## CaTiO3-based perovskite alloy with 2 Nd on the Ca sublattice and 2 Al on the Ti sublattice per 8 formula units, one quasi-random cell, stress-free, space group Pm, pseudocubic axes a ≤ b ≤ c
LDA results
remark: the same calculation in r2SCAN+rVV10 missed its lab check; the perovskite cell's tilts and polarity may come from its cation order; the cell is polar, so this may be a frozen ferroelectric's response
soft-mode frequency along a: 93 cm-1
soft-mode frequency along b: 158 cm-1
soft-mode frequency along c: 121 cm-1
soft-mode share of the ionic permittivity along a: 0.47
soft-mode share of the ionic permittivity along b: 0.21
soft-mode share of the ionic permittivity along c: 0.48

## gaseous Al3(C6H18PSi2)3H6 in the saturated vapor over solid Al3(C6H18PSi2)3H6 (C6H18PSi2 has SMILES C[Si](C)(C)[P-][Si](C)(C)C), molecular crystal, space group P63
rev-vdW-DF2 results
remark: this method missed its lab check on differences between like compounds; melting and decomposition are ignored; this method overstates metal-organics' vapor pressures, on average over tenfold; this functional's sublimation energies depend on the pseudopotentials
mole fraction (at the temperature where the vapor pressure is 1 Torr): 1

## hydroxylated α-cristobalite SiO2(101) surface with a single-silanol density of 4.9 OH/nm², etch step (*CH2)2(*O)SiF + HF(g) + NH3(g) → (*CH2)(*O)SiF2 + *CH3 + NH3(g) (HF breaking the Si-C back bond, with NH3 as the proton's relay; CH2 in place of two of the site's O neighbours), 1.63 nm² cell
r2SCAN+rVV10 results
remark: not checked against measurements; a proton is already shared or passed in the adsorbed state
co-adsorption energy of both molecules before reaction (negative if bound): -1.62 eV

## SiH3N(CH3)2* → SiH2N(CH3)2* + H* step on a CoSi(100) slab with Co/Si termination and 3.2 Me-amd per nm² already adsorbed, 1.56 nm² cell, Me-amd: N,N'-dimethylacetamidinate
harmonic transition-state theory on r2SCAN+rVV10//rev-vdW-DF2 results
remark: the same calculation in rev-vdW-DF2 missed its lab check on clean surfaces' barriers; it may split as it lands; the layer has a lower arrangement that the search missed; the slab's lower magnetic state isn't used; may be too fast, as any rise to the separated fragments isn't counted
log10 of the forward rate constant in s⁻¹ (200 °C): 10.8
log10 of the forward rate constant in s⁻¹ (300 °C): 11.3
log10 of the forward rate constant in s⁻¹ (400 °C): 11.6

## the reaction Al(C2H5)2(hfac)* → Al(C2H5)2* + hfac* on Al/Cu-terminated η2-CuAl(001) (axes b < c < a), hfac: hexafluoroacetylacetonate
harmonic transition-state theory on r2SCAN+rVV10//rev-vdW-DF2 results
remark: the same calculation in rev-vdW-DF2 missed its lab check on barriers; a lower path, on which other bonds change too, may exist; only an estimate, as no saddle converged
log10 of the forward rate constant in s⁻¹ (200 °C): -4.6
log10 of the forward rate constant in s⁻¹ (300 °C): -1.3
log10 of the forward rate constant in s⁻¹ (400 °C): 1.0
log10 of the backward rate constant in s⁻¹ (300 °C, per site at unit coverages): 5.1
log10 of the reaction probability per collision from the gas (300 °C): 0.0

## clean m-HfO2(001), reacted SiF4 (split into F3Si (on Hf and O) and F (on Hf)), coverage 0.95 per nm²
r2SCAN on r2SCAN+rVV10 geometries results
remark: the surface is metastable, as it has a lower form; other products may be lower
shift of the vacuum level by the adsorbate (relative to the adsorbate-free surface): 0.26 eV

## defect complex V_O + 2 H near the heterointerface of an amorphous ZrO2 film on amorphous Al2O3, 0.1 Å into the amorphous Al2O3 from interface 1
TASK results
remark: one site in one model; a metastable level in HSE06; the passivant doesn't stay bonded at the defect; the defect moves or rebonds away from this site; its depth differs with its charge; the same calculation in HSE06 missed its lab check
transition level above valence band of amorphous ZrO2 (+4/+3): 3.59 eV

## bare Co(0001) slab, surface Co atom (bonded to 9 Co, and to Cl of the adsorbate; level with the adsorbate-free surface's top heavy atom; one of 8 alike) beside reacted InCl3 (split into In (on Co) and 3 × Cl (on Co)), coverage 1.19 per nm²
RPBE ΔSCF on r2SCAN+rVV10 geometries results
remark: its lab check passed, but had no case like this; other products may be lower; about the mean of a spin-split line
core-level Co 2p3/2 binding-energy shift (relative to the substrate's own line): -0.22 eV

## bond scission in Si3H8* to give SiH3SiH2* and SiH3* on Si-terminated TaSi2(10-12) with a pre-existing Br adlayer of 7.9 atoms per nm², 1.53 nm² cell
harmonic transition-state theory on optB88-vdW//rev-vdW-DF2 results
remark: the same calculation in rev-vdW-DF2 missed its lab check on clean surfaces' barriers; the surface itself rearranges; an adsorbed state may be short-lived; it may split as it lands; the layer has a lower arrangement that the search missed; the layer rearranges into a higher form than its reference, and a lower one may exist; may include a further rebuilding of the surface; only an estimate, as no saddle converged
log10 of the forward rate constant in s⁻¹ (200 °C): -19.0
log10 of the forward rate constant in s⁻¹ (300 °C): -13.9
log10 of the forward rate constant in s⁻¹ (400 °C): -10.3

## amorphous InZnO_x (In/Zn = 1/2), O atom (bonded to 1 In and 3 Zn at 1.97 to 2.16 Å) (the higher in coupling of 2 such), defect-free, quenched sample 4
HSE06 on r2SCAN geometries results
remark: such values missed their lab check; a learned potential made the glass
quadrupole coupling C_Q of ¹⁷O: -2.58 MHz

## CoSi2(111) (bare, Si-Co-Si termination), surface Co atom (bonded to 7 Si, and to Br of the adsorbate; 0.5 Å below the adsorbate-free surface's top heavy atom; one of 2 alike) beside reacted SiBr4 (split into Br2Si (on Co and Si) and 2 × Br (on Co and Si)), coverage 0.91 per nm²
r2SCAN ΔSCF on r2SCAN+rVV10 geometries results
remark: its lab check passed, but had no case like this; its calibration, in a metal, may not carry over; other products may be lower
core-level Co 2p3/2 binding energy (from the Fermi level, calibrated to one measured line): 778.29 eV

## interstitial B at the tetragonal MoSi2(110)/Ti(0001) coincidence interface, one solute atom per 0.71 nm², matched at 4:9 surface cells, rotated by 0.1°, Ti strained by 2.8% and 2.5%
r²SCAN results
remark: not checked against measurements; an idealized interface, with no sites tried inside the Ti; a lower, rearranged form isn't counted
segregation energy from an interstitial site in bulk MoSi2 (negative if bound) (most stable site): -2.16 eV

## free-standing rutile (P42/mnm) SnO2(110) slab with 4 cation layers, 2×1 cell, with 2 NH3 taken up on each face per 43 Å² cell
r2SCAN+rVV10 results
remark: not checked against measurements; sensitive to the arrangement of H; the k-mesh can miss a band edge
ionisation energy (mean of both faces): 5.60 eV
electron affinity (mean of both faces): 3.38 eV
computed band gap (counting any surface states): 2.21 eV

## C dangling bond (backed by three Si, a C adatom on the hollow site) with added H near the interface of SiO2 on the polar faces of 4H-SiC (model 3), 0.4 Å into the amorphous SiO2 from interface 1, the Si face, (0001), of 4H-SiC against SiO2
r²SCAN results
remark: one site in one model; a lower structure may be missing; the same calculation in HSE06 missed its lab check
binding energy (positive if bound) relative to interstitial H 5.0 Å into the 4H-SiC (Fermi level at the VBM of 4H-SiC): 3.21 eV
binding energy (positive if bound) relative to interstitial H 5.0 Å into the 4H-SiC (Fermi level at mid-gap of 4H-SiC): 4.52 eV
binding energy (positive if bound) relative to interstitial H 5.0 Å into the 4H-SiC (Fermi level at the CBM of 4H-SiC): 2.62 eV

## W-doped InGaZnO4 (R3m, 11.1% of Zn sites substituted, 1.4×10²¹ cm⁻³), crystal with Ga and Zn in separate layers, periodic array of neutral dopants, at the undoped r2SCAN lattice, site symmetry m, no spin-orbit coupling
HSE06 on r2SCAN geometries results
remark: not checked against measurements; unreliable, as the coarse k-mesh may polarize the carriers falsely
spin splitting of the valence band edge (minority minus majority): 0.004 eV
spin splitting of the conduction band edge (minority minus majority): 0.033 eV

## an O vacancy with added Cl near the interface of SiO2 on Si(001) (model 2), 0.8 Å into the Si from interface 1
r²SCAN results
remark: one site in one model; not checked against measurements
binding energy (positive if bound) relative to a free Cl atom (Fermi level at the VBM of Si): 2.38 eV
binding energy (positive if bound) relative to a free Cl atom (Fermi level at mid-gap of Si): 2.00 eV

## amorphous In-Ga-Zn oxide (In:Ga:Zn = 4:1:1), O atom (bonded to 1 In, 1 Ga and 1 Zn; 3.24 Å from the defect) at an O vacancy holding one H (charge -1; as H on metal; the missing O was bonded to 3 In and 1 Zn; nearest metals In at 1.9 Å, Zn at 2.2 Å, In at 2.3 Å, In at 2.5 Å and Ga at 3.2 Å)
LAK on r2SCAN geometries results
remark: such values missed their lab check; a learned potential made the glass; it may ionize in a larger cell; metals trap two of the electrons, and in HSE06 such forms are almost never as stable as charge +1
quadrupole coupling C_Q of ¹⁷O: 4.78 MHz

## short-circuited Ru(0001)/wurtzite Al0.67Sc0.33N(0001)/Ru(0001) capacitor, 8 cation planes thick, ordered alloy with zigzag chains of the rarer cation, hcp Ru strained to fit the film, abrupt single-domain model, with 2/3 N added for each outermost cation at its top interface, polarized away from the top interface
r2SCAN+rVV10 results
remark: not checked against measurements
out-of-plane zero-field polarization of the structure in the film's middle (counted from the layered hexagonal structure): 101.6 μC/cm²
electric displacement field in the film's middle: 99.2 μC/cm²
out-of-plane strain in the film's middle (relative to the bulk at the same in-plane lattice): -0.4 %
mean out-of-plane polar cation-anion offset in the bulk: 0.50 Å

## bare tetragonal SrTiO3(001), SrO-ended, ordered monolayer of the amine C12H27N (R-NH2 → RNH2*, R = dodecyl), 4.95 molecules per nm², 3 per cell
rev-vdW-DF2 results
remark: this kind of calculation missed its lab check
monolayer thickness (from the uncoated surface's top atom to the molecules', not counting H): 15.2 Å

## MoO2(acac)2 adsorbed on Mo(321) precovered with 1.2 acac per nm², 1.67 nm² cell, acac: acetylacetonate
rev-vdW-DF2 results
remark: this method missed its lab check on clean surfaces
adsorption energy (negative if bound): -6.17 eV

## amorphous InGaZnO4, reaction Ga-O + HCl → Ga-Cl + H-O of one molecule with one Ga-O bond, at one 1.87 Å bond picked for a low transition state, with the attacked Ga bonded to 5 O, and the leaving O to 2 Ga and 1 Zn at angles of 115° and 123° to the bond
PBE0-D3(BJ) on r2SCAN+rVV10 geometries results
remark: a learned potential made the glass; the molecule falls apart with no barrier; the attacked bond doesn't fully break
computed gap of the cell at Γ (in the product): 3.39 eV

## gas-phase ion-pair formation e⁻ + Rh(NMe2)3 → Rh(NMe2)2⁻ + NMe2⁺ (rearranged) + e⁻
r2SCAN-D4//ωB97X-D3(BJ) results
remark: not checked against measurements; a ground state's spin is unsure
thermochemical threshold energy at 0 K: 7.54 eV

## baddeleyite (zirconia), C interstitial, net spin 1 μB at charge +3 and 0 μB at charge +2, in a metastable form at charge +3
HSE06 results
remark: one charge is never the lowest (negative U); such barriers missed their lab check, and real ones can be far lower
classical capture barrier from the configuration-coordinate curves (electron capture at charge +3): 1.21 eV
Marcus capture barrier (electron capture at charge +3): 1.52 eV

## thermal ALD of Ni on an Ni(111) substrate with sequential NiCp(NO), CH3CH2I and H2 exposures in that order, doses: 10 Pa for 2 s then 100 Pa for 10 s then 100 Pa for 10 s, with 5 s purges
a mean-field microkinetic model on rev-vdW-DF2 (worse than guessing on published processes) results
remark: this model missed its lab check; may miss an oxide, with no Hubbard U; the model has no sink for the precursor's carbon, so any that stays limits growth; no growth of Ni, with solid C favoured; that may be false, as this functional puts deposition too far uphill
net Ni growth per cycle (100 °C): 0.00 atoms/nm²

## substitutionally As-doped HfS2 (P-3m1, 5.56% of S sites, 1.7×10²¹ cm⁻³), bulk layered crystal, periodic array of neutral dopants, at the undoped r2SCAN+rVV10 lattice, no spin-orbit coupling
HSE06 on r2SCAN+rVV10 geometries results
remark: not checked against measurements; the valence band edge is ill-defined
computed mean energy of the second-lowest minority-spin impurity band in the gap (above the valence band edge): 0.88 eV
computed bottom of the second-lowest minority-spin impurity band in the gap (above the valence band edge): 0.72 eV
computed top of the second-lowest minority-spin impurity band in the gap (above the valence band edge): 1.31 eV
filling of the second-lowest minority-spin impurity band in the gap: 0.0 %
share on As of the second-lowest minority-spin impurity band in the gap: 34 %
share on As's neighbors of the second-lowest minority-spin impurity band in the gap: 28 %

## amorphous indium gallium zinc oxide with an atomic ratio of In:Ga:Zn = 2:3:1, Zn atom (bonded to 4 O at 1.89 to 2.02 Å) (the higher in coupling of 2 such), defect-free, quenched sample 6
r²SCAN results
remark: such values missed their lab check; a learned potential made the glass
quadrupole coupling C_Q of ⁶⁷Zn: 21.1 MHz
field-gradient asymmetry η: 0.80

## cluster of 4 aluminum atoms on the otherwise adsorbate-free (110) face of rutile TiO2, lowest flat-lying form
r2SCAN+rVV10 results
remark: an atom lies within the surface; the lowest form lies wholly beneath the top layer; depends on the slab's thickness
shortest Al-Al distance within the cluster: 2.91 Å
shortest distance to a surface O atom: 1.80 Å
net Bader charge on the cluster: 10.33 e
net Hirshfeld spin moment on the cluster: 0.0 μB
adhesion energy against the free cluster frozen in this shape (positive if bound): 12.92 eV

## short-circuited capacitor of tetragonal P4mm PbTiO3(001) with VN(001) electrodes, 16 cation planes thick, ending in TiO2 below and PbO above, rock-salt VN strained to fit the film, abrupt single-domain model, polarized toward the top interface
HSE06 band edges on the r2SCAN+rVV10 line-up results
remark: this method missed its lab check; the electrode is strained by up to 5.3%; sensitive to spin; carriers spilled into the film in r2SCAN+rVV10, so barriers and fields reflect a pinned band edge, not the interface; electrons in the film probably pin an interface's barrier
electron barrier (interface that the polarization points away from): 0.51 eV
electron barrier (interface that the polarization points toward): 0.36 eV
hole barrier (interface that the polarization points away from): 2.42 eV
hole barrier (interface that the polarization points toward): 2.57 eV

## exchange reaction Ti(C2H5)F3(g) + Zn(C2H5)2(g) → Ti(C2H5)2F2(g) + Zn(C2H5)F(g)
collision-limit rate theory on PW6B95-D3(BJ)//ωB97X-D3(BJ) results
remark: not checked against measurements; no saddle was found, and the real rate may be far lower
log10 of an upper bound on the rate constant in cm³ molecule⁻¹ s⁻¹ (100 °C, high-pressure limit): -21.9
log10 of an upper bound on the rate constant in cm³ molecule⁻¹ s⁻¹ (200 °C, high-pressure limit): -19.2
log10 of an upper bound on the rate constant in cm³ molecule⁻¹ s⁻¹ (300 °C, high-pressure limit): -17.5
log10 of an upper bound on the rate constant in cm³ molecule⁻¹ s⁻¹ (400 °C, high-pressure limit): -16.3

## gas-phase ion-pair formation e⁻ + ScCl2(NEt2) → ScCl2⁻ + NEt2⁺ (rearranged) + e⁻
B2GP-PLYP-D3(BJ)//ωB97X-D3(BJ) results
remark: not checked against measurements
thermochemical threshold energy at 0 K: 7.58 eV

## 4H-silicon carbide, Si on the C site adjacent to a C vacancy defect, on the hexagonal site of C and the quasi-cubic site of C, net spin 1 μB at charge +1 and 0 μB at charge 0, in a metastable form at charge +1
DD-r2SCAN results
mass-weighted displacement ΔQ between the charge states (+1/0): 1.86 amu^½ Å
largest displacement of an atom between the charge states (+1/0): 0.21 Å

## interstitial H near the a-Y2O3/a-SiO2 interface, 3.8 Å into the amorphous Y2O3 from interface 1, bonded to 1 O at charge +2, bonded to 3 Y at charge -1, Fermi level at the VBM of amorphous Y2O3, against H2 molecules
HISS results
remark: one site in one model; includes a wider rearrangement of the stack; the H stays a proton, with its electrons on the stack's own atoms; not converged with the cell's size; not checked against measurements
formation energy (charge 0): 0.72 eV